Simulation summary

With r²SCAN+rVV10, we obtain for tetragonal Ag₂BiGeO₅ (P4/nmm, No. 129) a mass per unit volume of 7.32 g/cm3, an E_compound − E_competing phases of 204 meV atom⁻¹, a cohesive energy per atom of 3.92 eV/atom and a DOS at the Fermi level of 0.31 per eV per atom.